K2LiAg3V2O8 (#81), biaxially strained by -1% in the (001) plane / DFT (r2SCAN) / cell volume per atom 15 Å³/atom
MnFe2Ga3 (#65) / PET-OMat-S (machine-learned potential) / cell volume per atom 13 Å³/atom